DFT results

crystal  system  functional  remark  s-channel spin population in the atom's projector augmented-wave sphere [electrons]  on-site p spin magnetisation within the PAW radius [electrons]
a-InGaZnO4 obtained at a quenching rate of 3 K ps⁻¹  O atom (neighbours Zn at 1.87 Å (which has 3 O), In at 2.15 Å (5 O), In at 2.16 Å (4 O), Zn at 2.40 Å (5 O); 3.57 Å from the defect) at an O vacancy (charge +1; the missing O was bonded to 1 In, 1 Ga and 1 Zn; nearest metals In at 2.0 Å, Zn at 2.0 Å, Ga at 2.6 Å, Ga at 3.2 Å and In at 3.8 Å)  HSE06 on r²SCAN geometries  a learned potential made the glass; it may ionize in a larger cell; this form is never the stable one in HSE06  0.006  0.025